Simulation summary

At the SevenNet-0 (machine-learned potential) level, LaLuO3 (No. 156) shows a V/N of 14.8 Å³ per atom.

At the DFT (PBE) level, Sc2In3GaN6 (P4mm) (+2.4% uniaxial strain along [001]) shows a V/N of 12.2 Å³ per atom.